First-principles data

crystal & space group & case & functional & density of states within about 0.2 eV of the Fermi energy [states/eV per atom] \\
\hline
SrScPd2Al & I-4m2 & (100) surface, 4.3 Å film & HSE06 & 0.727 \\